{"compound": "SrCaSe4", "space_group": "Cmmm", "method": "hybrid DFT (HSE06)", "remark": "doubtful: it includes the strain energy of another functional's geometry", "energy relative to the ordered C2/m structure [meV/atom]": -3.628}
{"compound": "HgPbZn₈Se₆Te₄", "space_group": "No. 5", "method": "r2SCANh", "calculated E_g^dir [eV]": 1.696}
{"compound": "Co₃Ge", "space_group": "No. 225", "method": "PBEsol+SOC", "magnetic moment [μB/atom]": 0.95}
{"compound": "Mn₃Cu", "space_group": "No. 59", "system": "-2.25% uniaxial strain along [001]", "method": "DFT (PBEsol)", "remark": "doubtful", "magnetic moment [μB/atom]": 0.21}